Simulation summary

Within DFT (PBEsol), Os (P63/mmc) is found to have a density of electronic states g(E) within roughly 0.4 eV on either side of the Fermi level of 0.597 states/eV per atom, a Drude plasma energy ħω_p averaged over directions of 8.559 eV, an intraband plasma frequency ωp (E ∥ ab) of 8.060 eV, an ωp ∥ c of 9.480 eV, a product of resistivity and electron mean free path, averaged over directions of 5.509 10⁻¹⁶ Ω m² and a ρλ figure of merit for basal-plane transport of 6.396 10⁻¹⁶ Ω m².